Simulation summary

crystal	case	theory	remark	equilibrium charge state for E$_{F}$ = E$_{VBM}$ of a-La$_{2}$O$_{3}$ [e]	stable charge state with the Fermi level at the conduction band minimum of a-La$_{2}$O$_{3}$ [e]
an O vacancy near the interface of amorphous La2O3 on amorphous SiO2	0.3 Å into the amorphous SiO2 from interface 1, at a site bonded to 2 La + 1 Si	HISS	one site in one model; shallow levels aren't counted	2	0.00
H_i near the a-La$_{2}$O$_{3}$/a-HfO$_{2}$ interface	5.3 Å from interface 2 in a-La$_{2}$O$_{3}$, coordinated by 1 La and 1 O in the +1 charge state and by 3 La in the -1 charge state	hybrid DFT (HSE06)	one site in one model; shallow levels aren't counted; includes a wider rearrangement of the stack	1	-1